CuPd₂Li₃H₉ (P3̄m1), spin-orbit: if heavy by isotropic Eliashberg theory in r2SCAN -> isotropic Eliashberg T_c 9.4 K
chalcopyrite AlCuS₂ (I4̄2d), bands: hse06, direction: fastest, kelvin: 300, field: 100, length: 50 by ensemble Monte Carlo (on r2SCAN's valleys corrected by HSE06) -> peak electron drift velocity 1.27 10⁷ cm/s, E-field to attain 90% of max. electron velocity 49 kV/cm, drop in electron drift velocity from its peak to its value at twice the peak field 8 %, electron drift velocity at 100 kV/cm 1.27 10⁷ cm/s, average energy per electron in an electric field of 100 kV/cm 0.180 eV, mean electron velocity over the first 50 nm of travel (E = 100 kV/cm) 1.48 10⁷ cm/s
Al₂TbGe₂ (P3̄m1) by r2SCAN with the coupling to phonons -> electronic specific heat coefficient γ calculated with r2SCAN 4.42 mJ/(mol K²)
CsHTe (I4/m) by r2SCAN+rVV10 -> theoretical density 4.47 g/cm^3, decomposition energy ΔE_d (compound minus competing phases) 25 meV atom⁻¹, atomisation energy per atom 2.58 eV/atom
InTl₃TeSe₃ (Cm) by r2SCAN+rVV10 -> V/N 29 Å3/atom
RhO₂ (I4/m) by DFT-PBEsol -> resistivity–mean free path product 54.9 10⁻¹⁶ Ω m², resistivity–mean free path product along the most favorable axis 36.7 10⁻¹⁶ Ω m², product of bulk resistivity and mean free path along the least favourable axis 73.2 10⁻¹⁶ Ω m², spin polarization P of the electric current (P < 0 for minority spin) 0.00 %, maximum-to-median ratio of the three principal plasma frequencies 1.3
Pd₂Ba₃S (Cmmm), spin-orbit: if heavy by anisotropic Eliashberg theory in r2SCAN -> T_c (anisotropic Eliashberg, r2SCAN, any SOC correction included) 0.0 K
Zn2TiGeN4 (Pc), (010) surface by DFT-r2SCAN -> specific surface energy 1.6 J/m²
Ra₂SiO₄ (C2/m) by DFT-r2SCAN -> G 27 GPa, modulus of elasticity 72 GPa
Cs3KSnO4 (P21/c), temperature: 300 by DFT-r2SCAN -> lattice thermal conductivity along [001] at 300 K obtained by solving the BTE with r2SCAN force constants 0.62 W/m·K
Cs2SnCl4 (Pnma) by a learned potential, harmonic, on a structure that the potential relaxed and DFT didn't -> lowest zone-center optical phonon frequency (MLIP, imaginary shown as negative) -47 cm-1, MLIP highest zone-center phonon frequency without the non-analytical correction 267 cm-1, minimum phonon frequency over cell-doubling q-points with a machine-learned interatomic potential (negative values denote imaginary frequencies) -47 cm-1, MLIP minimum phonon frequency ω_min (negative if imaginary, otherwise 0) -47 cm-1, highest phonon frequency from a machine-learned interatomic potential 267 cm-1
GaHg₂Te₃I (Cm), temperature: 300 by Boltzmann equation in r2SCAN+rVV10 -> r²SCAN+rVV10 κ_l,avg at T = 300 K 0.63 W/m·K, lowest directional κ_L at 300 K (r2SCAN, phonon BTE) 0.48 W/m·K, lattice thermal conductivity anisotropy ratio κ_max/κ_min at 300 K (BTE, r2SCAN) 1.54, mean ratio of phonon line width to phonon frequency at 300 K (DFT-BTE, r2SCAN) 4.32 %, relative coherence contribution to the lattice thermal conductivity at 300 K (BTE, r2SCAN) 9.70 %
Sr3Mg2CdZn3Sb6 (P2/m) by r2SCAN with the gap of HSE06, with independent particles -> Im(ñ) of the film at 365 nm 2.56, real part of the film's complex refractive index at 365 nm 3.87
Al₄ZnSb₄Te (R3m), temperature: 300 by Boltzmann equation in PET-MAD, on a structure that the potential relaxed and DFT didn't -> average lattice thermal conductivity at 300 K from the Boltzmann transport equation with a machine-learned potential 18.66 W/m·K, κ_ph at 300 K along the most thermally conductive direction, from the BTE using a machine learning potential (MLP) 20.08 W/m·K, min. principal κ_L (300 K, BTE, MLIP) 15.81 W/m·K, anisotropy factor κ_lat(max)/κ_lat(min) at T = 300 K from the BTE with MLIP force constants 1.27, mean lattice contribution to the thermal conductivity at 300 K with all elements monoisotopic (Boltzmann equation, machine-learnt potential) 19.14 W/m·K, average phonon broadening relative to mode frequency at 300 K from the BTE with a machine-learning force field 0.49 %
CsBa5Ta3Nb3O18 (Pmm2) by r2SCAN, for the best-conducting or the mean polarisation -> ħω_p of the lowest plasmon (most conductive polarisation or polarisation average) 2.05 eV
PtSc6N4 (I4/mmm), (114) surface by DFT-r2SCAN -> work function 2.7 eV
ZnCd₂MgSb₄ (P2₁), temperature: 600, bands: hse06, carriers: electrons, doping: 19 by r2SCAN's bands fitted to HSE06's (with spin-orbit coupling) -> bandgap of the input band structure (HSE06 with SOC) 0.64 eV
Pt₄Cu₂SiB₂S₁₀ (P222₁) by DFT-HSE06 -> theoretical bandgap energy 1.7 eV
Al₂Zr₃SiN(331) (Fd3̄m) by DFT-r2SCAN -> specific surface energy 1.7 J/m²
TaNbC2 (R-3m) by DFT-r2SCAN -> formation energy -0.7 eV/atom
YB (R3̄m) by isotropic Eliashberg theory in r2SCAN -> T_c from the isotropic Eliashberg equations using r2SCAN with any SOC correction applied 4.2 K
ScAgSe₂(101̄2) (P3̄m1) by DFT-r2SCAN -> ionization potential 5.7 eV
ZnCu₂Mg (Fm3̄m) by DFT-r2SCAN -> formation energy -0.1 eV/atom
half-Heusler PbNiTi, temperature: 300 by Boltzmann equation in r2SCAN -> isotropic average of the lattice thermal conductivity tensor at 300 K (Boltzmann transport, r2SCAN meta-GGA) 18.76 W/m·K, lowest directional κ_L at 300 K (r2SCAN, phonon BTE) 18.76 W/m·K, lattice thermal conductivity anisotropy ratio κ_max/κ_min at 300 K (BTE, r2SCAN) 1.00, mean ratio of phonon line width to phonon frequency at 300 K (DFT-BTE, r2SCAN) 0.30 %, relative coherence contribution to the lattice thermal conductivity at 300 K (BTE, r2SCAN) 0.00 %